Computed values

* clean InAs(110) surface, reaction Te (adatom) + As (top layer) → Te (top layer) + As (adatom) (an adatom's exchange into the top layer), in-plane supercell area 1.57 nm²: RPBE//r²SCAN+rVV10 (remark: not checked against measurements) reaction energy 0.05 eV
* AlCl2* → AlCl* + Cl* step on the (101) face of Al/Cu-terminated θ-CuAl2: r²SCAN+rVV10//rev-vdW-DF2 (remark: this method puts whole depositions too far uphill) reaction energy (each species adsorbed separately) -0.18 eV